When the reaction Ru(PhEt)(Et-chd·H)* + H2 → RuH(PhEt)* + Et-chd·H2 on amorphous HfO2 with 6.7 OH per nm², carrying the product of O-H* + Ru(PhEt)(Et-chd) → O-Ru(PhEt)(Et-chd·H)* (1.19 nm² cell) is calculated with r²SCAN+rVV10 (remark: not checked against measurements; a lower path may exist; one patch of a glass that a learned potential made; the precursor's own reaction is doubtful; the saddle may be that of another motion), the Ea from the adsorbed state is 1.07 eV and the ΔETS (vs. separated reactants) is 0.93 eV.
When the reaction Ru(CO)3(dmbd·H)* + H2 → RuH(CO)3(dmbd·H)* + H* (with that H on an atom that held the fragment) on TiN(111), with a full layer of O in the places of the next N, and H on one O in three, carrying the product of O-H* + Ru(dmbd)(CO)3 → O-Ru(CO)3(dmbd·H)* (0.93 nm² cell) is calculated with r²SCAN+rVV10 (remark: not checked against measurements; includes a rearrangement of the surface), the Ea from the adsorbed state is 0.26 eV.